{"formula": "Ag3CoF7", "sg": "No. 1", "xc": "r2SCAN+U", "average Bader volume of Ag [Å³]": 17.9, "average Bader volume of Co [Å³]": 7.3, "average Bader volume of F [Å³]": 12.8}
{"formula": "Rb3PaU3Se8", "sg": "No. 166", "xc": "r2SCAN+rVV10", "average Bader volume of Rb [Å³]": 29.2, "average Bader volume of Pa [Å³]": 21.8, "average Bader volume of U [Å³]": 22.8, "average Bader volume of Se [Å³]": 38.7}
{"formula": "EuBrCl2", "sg": "Pm", "xc": "r2SCAN+rVV10", "average Bader volume of Eu [Å³]": 17.0, "average Bader volume of Br [Å³]": 31.9, "average Bader volume of Cl [Å³]": 26.7}
{"formula": "Na2CePuSe4", "sg": "P2/m", "xc": "r2SCAN+rVV10", "average Bader volume of Na [Å³]": 9.7, "average Bader volume of Ce [Å³]": 21.0, "average Bader volume of Pu [Å³]": 21.6, "average Bader volume of Se [Å³]": 38.2}